First-principles data

According to PBEsol, the Mn_Ta defect (site 3 of 4) in Ta4V2C3 [P3m1] (1 in every 16 substituted) (remark: doubtful) has a net spin magnetic moment per cell of 1.382 μB.
According to r²SCAN, a vanadium dopant on a Si site (site 4 of 4) in SiO2 [C2] (x_V = 25%) has a net spin magnetic moment per cell of 1 μB and a maximum local spin moment of 0.792 μB.
According to LDA, the In_Zn defect (site 2 of 2) in BeZn4S5 [I-4m2] (1 in every 20 substituted) (remark: doubtful: the moment doesn't fit the electron count, so bands are partly filled on this k-mesh) has a net spin magnetic moment per cell of 0.787 μB and a maximum local spin moment of 0.150 μB.
According to r²SCAN, the neutral V_P defect (next to 3 Ga and 1 In) in InGaP2 [P3m1] (36-atom supercell) (remark: doubtful) has a net spin magnetic moment per cell of 0.237 μB and a maximum local spin moment of 0.028 μB.
At the MN15-L level, the neutral V_Hf defect in K2HfTeO6 [Fm-3m] (40-atom supercell) shows a net spin magnetic moment per cell of 4 μB and a maximum local spin moment of 0.379 μB.
At the r²SCAN+D3(BJ)-ATM level, S substituting for I (site 1 of 2) in a sheet of ZrI2 (1 in 24) shows a net spin magnetic moment per cell of 1 μB and a maximum local spin moment of 0.553 μB.
At the optPBE-vdW level, the K_La defect (6-fold site) in La4Ti3O12 [R-3] (1 in every 8 substituted) shows a net spin magnetic moment per cell of 2.002 μB and a maximum local spin moment of 0.162 μB.
According to rVV10, the Ta_Mo defect (site 2 of 3) in WMo3S2Se6 [Pm] (1 in every 6 substituted) (remark: doubtful: the moment doesn't fit the electron count, so bands are partly filled on this k-mesh) has a net spin magnetic moment per cell of 0.656 μB and a maximum local spin moment of 0.118 μB.
At the r²SCAN+D3(BJ) level, the W_Si defect in MgCu2SiSe4 [Pmn21] (1 in every 4 substituted) shows a net spin magnetic moment per cell of 2 μB and a maximum local spin moment of 1.243 μB.
At the optPBE-vdW level, the neutral V_Br defect (site 1 of 2) in FrNbOBr4 [C2] (35-atom supercell) shows a net spin magnetic moment per cell of 1 μB and a maximum local spin moment of 0.490 μB.
At the LDA level, the In_Zr defect in ZrGe2N4 [Cc] (x_In = 25%) shows a net spin magnetic moment per cell of 0.999 μB and a maximum local spin moment of 0.385 μB.
At the r²SCAN level, the Zn_Ge defect in rutile GeO2 (1 in every 16 substituted) (remark: doubtful: the moment doesn't fit the electron count, so bands are partly filled on this k-mesh) shows a net spin magnetic moment per cell of 1.142 μB and a maximum local spin moment of 0.200 μB.
According to mBEEF, the Ca_La defect (19-fold site) in La2Ti2SiO9 [C2/m] (1 in every 4 substituted) has a net spin magnetic moment per cell of 1 μB and a maximum local spin moment of 0.443 μB.
At the r²SCAN level, the Ni_Li defect (site 1 of 2) in Li2PbF6 [R3] (1 in every 8 substituted) (remark: doubtful: the moment doesn't fit the electron count, so bands are partly filled on this k-mesh) shows a net spin magnetic moment per cell of 2.481 μB and a maximum local spin moment of 1.743 μB.
According to r²SCAN, a neutral Sn vacancy in Li2CoSnS4 [Pc] (32-atom cell) has a net spin magnetic moment per cell of 16 μB and a maximum local spin moment of 2.582 μB.
According to r²SCAN, V substituting for Al in chalcopyrite AgAlS2 [I-42d] (1 in 8) has a net spin magnetic moment per cell of 2 μB and a maximum local spin moment of 1.757 μB.
At the AM05 level, the Pt_Ag defect in chalcopyrite AgGaS2 (x_Pt = 25%) shows a net spin magnetic moment per cell of 0.906 μB and a maximum local spin moment of 0.426 μB.
According to r²SCAN+rVV10, a neutral In vacancy (site 1 of 2) in In2GaAl3N6 [R3] (48-atom cell) has a net spin magnetic moment per cell of 3 μB and a maximum local spin moment of 0.558 μB.
According to r²SCAN, N substituting for O (site 2 of 5) in LuScHfO5 [Cmc21] (1 in 20) has a net spin magnetic moment per cell of 1 μB and a maximum local spin moment of 0.642 μB.
According to MS-B86bl, the neutral V_Sb defect in GaAl3As2Sb2 [P-4m2] (32-atom supercell) (remark: doubtful) has a net spin magnetic moment per cell of 0.480 μB and a maximum local spin moment of 0.053 μB.
At the LDA level, the neutral V_Ga defect (site 1 of 2) in Ga2Al3P2Sb3 [R3m] (40-atom supercell) (remark: doubtful) shows a net spin magnetic moment per cell of 0.003 μB and a maximum local spin moment of 0.001 μB.
At the r²SCAN+rVV10 level, Pd substituting for Sb (5-fold site) in stibnite Sb2S3 [Pnma] (1 in 16) shows a net spin magnetic moment per cell of 1 μB and a maximum local spin moment of 0.341 μB.
At the r²SCAN+rVV10 level, a neutral O vacancy (4-fold site) in BaNiSe2O8 [R-3] (36-atom cell) shows a net spin magnetic moment per cell of 6 μB and a maximum local spin moment of 1.709 μB.
At the MS-B86bl level, the Pb_Fe defect in L12 FePd3 (1 in every 8 substituted) (remark: doubtful) shows a net spin magnetic moment per cell of 31.74 μB.